Computed values

Crystal  Symmetry  System  Method  Remark  Result  experiment
Sr5Ti2N6  C2/c, monoclinic  native Ti interstitial  DD-RSH-CAM  further charges may be stable  transition level ε(4+/3+) measured from the VBM 1.66 eV; transition level ε(4+/3+) measured down from the CBM 1.42 eV; transition level ε(3+/2+) measured from the VBM 2.29 eV; transition level ε(3+/2+) measured down from the CBM 0.79 eV; transition level ε(2+/0) measured from the VBM 2.64 eV; transition level ε(2+/0) measured down from the CBM 0.44 eV  -
BiP  C2/m  -  r²SCAN+rVV10  -  layer-to-layer distance in the crystal 5.54 Å; min. interlayer contact length 3.74 Å  -
diamond cubic Si  -  substitutional Au dopant  HSE06 hybrid DFT  -  transition level ε(+/0) measured from the VBM 0.19 eV; donor ionization energy (+/0) 0.96 eV; acceptor ionization energy (0/-) 0.68 eV; transition level ε(0/-) measured down from the CBM 0.46 eV  Si (Fd-3m): defect level above the valence band 0.33 eV (single crystal, for Au, donor, p-type, resistivity), defect level below the conduction band 0.83 eV (for Au, donor), defect level above the valence band 0.58 eV (for Au, 300 K, acceptor), defect level below the conduction band 0.54 eV (for Au, acceptor, Au0/Au-)
Fe2InO4  C2/m, monoclinic  -  r²SCAN+U  -  cell volume per atom 12.0 Å3/atom  -
Zn3Mo2O9  P21/m  (001) surface, ending in O over O and Mo, from the bulk band edges  HSE06 hybrid DFT  -  valence band maximum below the vacuum level 9.01 eV  -
CdGa4P4S  R3m  Ga vacancy, site 3a at 0 0 0.59, in the growth that favours it most  r²SCAN with HSE06 band edges  further charges may be stable  formation energy (charge +1, Fermi level at VBM) 2.86 eV; formation energy (charge 0, Fermi level at VBM) 3.31 eV; formation energy (charge -1, Fermi level at VBM) 3.91 eV; formation energy (charge -2, Fermi level at VBM) 4.57 eV; formation energy (charge -3, Fermi level at VBM) 5.90 eV  -
MgSb2O4  P4_2/mbc, tetragonal  F-for-O substitution, site 8h at 0.13 0.4 0  r²SCAN with HSE06 band edges  -  unpaired electron number in the q = +1 state 0.00; unpaired electron number in the q = 0 state 1; unpaired electron number in the q = -1 state 0.00  -
LaMgZn(11-21)  P-62m, hexagonal  half a layer of MgZn termination above 2 Zn  r2SCAN meta-GGA  -  work function Φ 3.33 eV  -
C4H4ILiO5  P2_1/c, monoclinic  -  HSE06 hybrid DFT  -  calculated band gap of the monolayer 3.85 eV  -
U3Ni3Sn4  I-43d, cubic  neutral Sn-site vacancy, Sn-rich  r2SCAN meta-GGA  -  ΔEf 2.54 eV  -
KAg5S3  P-62c, hexagonal  interstitial H atom  r²SCAN with HSE06 band edges  -  transition level ε(+/0) measured from the VBM 1.18 eV; donor ionization energy (+/0) 0.03 eV  -
NaCuZrS3  Cmcm, orthorhombic  Cu on the Na site, in the growth that favours it most  r²SCAN with HSE06 band edges  -  formation energy (charge 0, Fermi level at VBM) 0.17 eV  -
BeSiSb2(001)  I-42d, tetragonal  half a layer of Sb termination above BeSi, from the bulk band edges  r²SCAN+rVV10  -  valence band maximum below the vacuum level 4.73 eV  -
ZrP2S6  P42/m  (201) surface, ending in S over S, from the bulk band edges  HSE06 hybrid DFT  -  valence band maximum below the vacuum level 6.67 eV  -
SrLaGa3O7  Cmm2, orthorhombic  Y-for-Sr substitution  r²SCAN with HSE06 band edges  -  unpaired electron number in the q = +1 state 0.00; unpaired electron number in the q = 0 state 1; unpaired electron number in the q = -1 state 0.00  -
α-quartz SiO2  P3_221, trigonal  B–Na complex (B_Si–Na_i)  HSE06 hybrid DFT  the host may rearrange around B_Si–Na_i(-2); some electrons of B_Si–Na_i(-2) may be the host's own  transition level ε(0/2-) measured from the VBM 7.47 eV; transition level ε(0/2-) measured down from the CBM 0.32 eV  -
SrGaAlS4  P4/nbm, tetragonal  interstitial H atom, in the growth that favours it most  r²SCAN with HSE06 band edges  -  defect formation energy E^f for a mid-gap Fermi level 1.65 eV  -
Mg2SeS  R-3m, rhombohedral  Co-for-Mg substitution, in the growth that favours it most  r²SCAN with HSE06 band edges  -  formation energy (charge +2, Fermi level at VBM) 0.61 eV; formation energy (charge +1, Fermi level at VBM) 0.24 eV; formation energy (charge 0, Fermi level at VBM) 0.62 eV; formation energy (charge -1, Fermi level at VBM) 2.51 eV  -
trigonal Se  P3121  F on Se's site, in the growth that favours it most  r²SCAN+rVV10 with HSE06 band edges  -  defect formation energy E^f for a mid-gap Fermi level 1.10 eV  -
monoclinic ZrO2  -  Ta–O complex (Ta_Zr–O_i)  HSE06 hybrid DFT  -  total magnetic moment in charge state +2 1 Bohr magnetons; total magnetic moment in charge state -1 0 Bohr magnetons  -
Tl2AlF5(100)  Cmcm, orthorhombic  half a layer of Tl termination above F, from the bulk band edges  r2SCAN meta-GGA  -  valence band maximum below the vacuum level 6.29 eV  -
Zn4TeSe3  R3m, rhombohedral  Te-site vacancy  r²SCAN+rVV10 with HSE06 band edges  -  transition level ε(2+/0) measured from the VBM 0.10 eV; transition level ε(2+/0) measured down from the CBM 1.42 eV; transition level ε(0/2-) measured from the VBM 1.31 eV; transition level ε(0/2-) measured down from the CBM 0.21 eV  -
Na4PbO4  P-1, triclinic  O-site vacancy, site 2i at 0.01 0.69 0.62  r²SCAN with HSE06 band edges  further charges may be stable  transition level ε(2+/+) measured from the VBM 1.16 eV; transition level ε(2+/+) measured down from the CBM 1.66 eV; transition level ε(+/0) measured from the VBM 1.53 eV; donor ionization energy (+/0) 1.29 eV  -
CsMgH3  R-3m, rhombohedral  H-site vacancy, site 18h at 0.14 0.86 0.56  r²SCAN with HSE06 band edges  further charges may be stable  transition level ε(+/0) measured from the VBM 2.87 eV; donor ionization energy (+/0) 0.80 eV  -